DFT results

Compound, Symmetry, Case, Method, Remark, Result
dissociation of adsorbed CH3OH into adsorbed CH2OH and H on F-precovered Mo(110) (10.7 F atoms per nm²), -, in-plane cell area 1.12 nm², harmonic transition-state theory on RPBE//rev-vdW-DF2, "the layer rearranges into a lower form than its reference; the layer has a lower arrangement that the search missed; the barrier may be too high, as the path starts above the reactants' lowest state; counts from the reactant's rearranged layer; the top may be too high, as its layer is in a higher form than the reactant's", log10 of the rate constant of the forward reaction in s⁻¹ at 200 °C -0.1; log10 of the rate constant of the forward reaction in s⁻¹ at 300 °C 2.1; log10 of the rate constant of the forward reaction in s⁻¹ at 400 °C 3.7
shorted MIM capacitor with a monoclinic (P21/c) ZrO2(001) dielectric and Mo(110) electrodes, -, "8 cation planes thick, clamped to the polar phase's lattice, twofold axis a along the polar phase's long axis, bcc Mo strained to fit the film, abrupt single-domain model", PBEsol with a finer k-mesh on r2SCAN+rVV10 geometries, not checked against measurements, energy measured from that of the same MIM capacitor with a polar film -21 meV per formula unit
an O vacancy with added H near the interface of amorphous HfO2 on amorphous InGa3Zn2O8, -, 1.4 Å into the amorphous InGa3Zn2O8 from interface 1, HISS, one site in one model; includes a wider rearrangement of the stack; a lower structure may be missing; the passivant doesn't stay bonded at the defect; its depth differs with its charge; not checked against measurements, "passivation reaction energy referenced to H2 molecules, with the Fermi level at mid-gap of amorphous InGa3Zn2O8 (negative = exothermic) -1.88 eV"
the gas-phase oxidative addition PtCl2(CO)2 + HCl → PtHCl3(CO)2, -, -, ωB97X-D3(BJ), -, "ΔrS(298 K, 1 bar) -133.9 J/(mol K); zero-point energy difference (products minus reactants) 7.8 kJ mol⁻¹"
loss of F⁻ from gaseous TiFCl⁻ to give TiCl, -, -, ωB97M-V//ωB97X-D3(BJ), not checked against measurements; a ground state's spin is unsure, fragmentation energy at 0 K 4.27 eV
clean Ru(0001), -, "reaction MoOF4 → MoOF3* + F*, A = 1.01 nm² per cell", optB88-vdW//r2SCAN+rVV10, r2SCAN+rVV10 missed its lab check on barriers; a higher saddle may lie on the way, ETS − E(separated reactants) -1.74 eV
hexagonal tungsten carbide, "P-6m2, No. 187", "freestanding 0.43-nm-diameter nanowire oriented along the [2-1-10] direction, wire stoichiometry W2C2, 4 atoms in the 1D unit cell, temperature 300 K, axial current flow", RPBE on rescaled r2SCAN geometries, not checked against measurements; partly reconstructed from the ideal cut, G_ball 2.99 G₀; ballistic conductance per unit area 1.59 ×10¹⁵ S/m²; Sharvin conductance per unit area relative to the bulk value 5.79; (σ/τ)/(σ/τ)_bulk at equal constant τ 7.60
clean Cu(111), -, "ordered monolayer of the carboxylic acid C7H6O2 (R-COOH → RCOO* + ½ H2, R = phenyl), 5.21 molecules/nm², 2 per cell", rev-vdW-DF2, this kind of calculation missed its lab check; such tilts were far too large, mean chain tilt from the substrate normal 6 °
corundum (alumina), -, "As substitutional on O, q = -1, w/o free-carrier scattering, directional avg.", HSE06 (partly with r2SCAN force constants) + T-matrix and Boltzmann transport, the same calculation in r2SCAN missed its lab check on dopants that give free carriers; the defect's scattering is probably a little low, lattice thermal conductivity (LTC) with 1 × 10^17 defects/cm^3 at T = 300 K 37.3 W m⁻¹ K⁻¹; κL at 300 K with 1 × 10¹⁸ defects/cm³ 37.0 W m⁻¹ K⁻¹; lattice thermal conductivity (LTC) with 1 × 10^19 defects/cm^3 at T = 300 K 34.6 W m⁻¹ K⁻¹; lattice thermal conductivity at 300 K for a defect concentration of 1 × 10²⁰ cm⁻³ 24.1 W m⁻¹ K⁻¹; lattice part of the thermal conductivity at 300 K with 1 × 10²¹ defects per cm³ 10.8 W m⁻¹ K⁻¹
amorphous carbon hydrogenated to 36 at.% H (model composition C96H54), -, "one HCl molecule, at the bottleneck of one simulation cell, centered 1.69 Å from the nearest atom of the unperturbed glass, shortest guest–host contact H···H 2.07 Å", transition-state theory on r2SCAN+rVV10, "not checked against measurements; the glass is a bond-switching model; may hold only below about 10^4 Pa; for the intact gas, which may also react with the glass; uncertain by an order of magnitude or more; a real film may be far more permeable", "log10 permeability coefficient (mol m⁻¹ s⁻¹ Pa⁻¹) for that cell at 25 °C, dilute gas -47.5"
isolated neutral Ca–Ca diatomic system, -, lowest-energy spin-unrestricted solution found, scalar-relativistic r2SCAN, "spin-contaminated, so the true ground state's may differ", net number of unpaired electrons at 0.5 Å 0.00; net number of unpaired electrons at 2.8 Å 0.00; net number of unpaired electrons at 3 Å 0.00; net number of unpaired electrons at 3.25 Å 0.00
α-cristobalite SiO2(101) with single silanols (one OH per surface Si) at 4.9 per nm², -, "reaction La-O-H* + Hf(NMe2)4 → La-O-Hf(NMe2)3* + HNMe2 (next cycle's ligand exchange; following O-H* + LaCp3 → O-La(C5H5)2* + CpH and then O-La(C5H5)2* + H2O → O-La(C5H5)(OH)* + CpH and then O-La(C5H5)(OH)* + H2O → O-La(OH)2* + CpH; the grafted La is bonded to two O and two OH of the surface), A = 1.63 nm² per surface cell", r2SCAN+rVV10, this method missed its lab check on barriers; a barrierless path may exist; a lower path may exist, "saddle-point energy relative to the separated reactants -1.86 eV; ΔE‡_rev (adsorbed products) 1.15 eV; Ea,overall incl. desorption (largest energy increase from any state to a later one) 1.22 eV"
gaseous Mn(EtCp)2, -, name: bis(ethylcyclopentadienyl)manganese, B2GP-PLYP-D3(BJ)//ωB97X-D3(BJ), not checked against measurements; the double hybrid and the other functionals disagree; a ground state's spin is unsure, EA_ad 1.36 eV
the Σ11 (113)[1-10] symmetric tilt grain boundary in bcc Fe, -, -, r2SCAN, r2SCAN probably overstates its magnetism, r_max of interstitial sites (site centre to nearest nucleus) 1.92 Å
3R-MoS2, R3m, "F on S's site, on the 3a site with 3 Mo neighbours at a mean 2.40 Å", HSE06, this method missed its lab check on levels, photoluminescence linewidth at 300 K for recombination of a conduction-band electron with the defect in charge state +1 0.30 eV
CH3N* dissociation to CH3* + N* over Si-terminated HfSi(210) (lattice constants b < c < a), -, -, rev-vdW-DF2, -, "C-N bond length in the transition state (breaking bond) 2.14 Å; magnitude of the imaginary vibrational wavenumber at the saddle point, slab kept rigid 456 cm⁻¹; net adsorbate charge at the transition state from Bader analysis -1.70 e; E_ZPE(TS) − E_ZPE(IS) -0.13 eV"
gas-phase dissociative electron attachment e⁻ + AlMe2F → AlMe2⁻ + F, -, -, CCSD(T)//ωB97X-D3(BJ), not checked against measurements, reaction threshold energy from thermochemistry at 0 K 5.98 eV
rhombohedral indium gallium zinc oxide, "R3m, No. 160", "Ta substitutional on In, ordered host, 1×10²⁰ defects per cm³ in charge state +2, excluding free-carrier scattering", r2SCAN + T-matrix and Boltzmann transport, "this method missed its lab check on dopants that give free carriers; the real, disordered material conducts heat much less well", mean phonon-defect scattering rate τ⁻¹ at 0.5 THz from the mass perturbation VM alone 0.0052 ns⁻¹; mean phonon-defect scattering rate τ⁻¹ at 1 THz from the mass perturbation VM alone 0.090 ns⁻¹; mean phonon-defect scattering rate τ⁻¹ at 1.5 THz from the mass perturbation VM alone 0.62 ns⁻¹; mean phonon-defect scattering rate τ⁻¹ at 2 THz from the mass perturbation VM alone 4.8 ns⁻¹; mean phonon-defect scattering rate τ⁻¹ at 3 THz from the mass perturbation VM alone 14 ns⁻¹; mean phonon-defect scattering rate τ⁻¹ at 4 THz from the mass perturbation VM alone 26 ns⁻¹
gaseous Nb(NtBu)Cl, -, name: (tert-butylimido)chloroniobium, ωB97M-V//ωB97X-D3(BJ), not checked against measurements; a ground state's spin is unsure, EA_ad 1.41 eV; VDE (anion) 1.73 eV
"Si(111), with one H on each top Si atom", -, "etch step (*Si)3SiH + HCl(g) → (*Si)3SiCl + H2(g) (HCl replacing H), 1.15 nm² cell", r2SCAN+rVV10, -, "d_Si-Cl (new bond, product) 2.09 Å"
cubic yttrium oxide, "Ia-3, No. 206", "interstitial H atom, charge +1, C1 symmetry, local vibrational mode: the highest of 3, mainly a stretch of O-H", r2SCAN, "rough, as the stretch pulls hard on its neighbours", harmonic frequency ω 3273 cm⁻¹; harmonic wavenumber with deuterium substituted for the hydrogen atom of the defect 2385 cm⁻¹; harmonic frequency ω with an O atom 0.99 Å away from the defect's H labeled as ¹⁸O instead of ¹⁶O 3262 cm⁻¹
a 5-layer stack of WSe2 in AbA BcB AbA BcB AbA stacking, -, "sites lettered from the bottom, anions in capitals", LDA, not checked against measurements, "ΔV (electrostatic potential averaged over atomic sites, layer 2 − layer 1, counted from the bottom) -49.6 mV; ΔV (electrostatic potential averaged over atomic sites, layer 3 − layer 2, counted from the bottom) 60.7 mV; ΔV (electrostatic potential averaged over atomic sites, layer 4 − layer 3, counted from the bottom) -60.7 mV; ΔV (electrostatic potential averaged over atomic sites, layer 5 − layer 4, counted from the bottom) 49.6 mV"
a 5-atom W cluster on Ta(110), -, unreacted with the surface, r2SCAN+rVV10, this method missed its lab check, energy of the heaped or upright form less the flat-lying form 1.45 eV
polar orthorhombic (Pca21) ZrO2 with Y on 12.5% of the cation sites and compensating vacancies on 3.12% of the O sites, -, "one Zr28Y4O62 quasi-random supercell as a single-domain (001) film, equibiaxial strain of +2%, Voigt axes set with 1 on the long axis and 3 on the polarization vector counted from the fluorite structure", r2SCAN, not checked against measurements; a more distorted form of the stress-free polar phase is lower, C11 235 GPa; C22 323 GPa; C33 334 GPa; C23 106 GPa; C13 74 GPa; C12 71 GPa